Simulation summary

formula; case; functional; remark; infrared intensity (per cell, summed over both in-plane directions) [km/mol]
SiO2(101) (α-cristobalite, 4.9 single silanols/nm²); "band of the bend of OH bonded to Si (the higher in wavenumber of 2 such; one mode per cell) at the reacting site after the step Mg-O-H* + Hf(NMe2)4 → Mg-O-Hf(NMe2)3* + HNMe2 (earlier: MgCp2 binds at O-H and loses Cp as CpH, then H2O replaces the grafted group's Cp with OH, releasing CpH), in-plane cell area of 1.6 nm²"; DFT (PBEsol); "not checked against measurements; the product may have lower forms; rough, from few k-points"; 38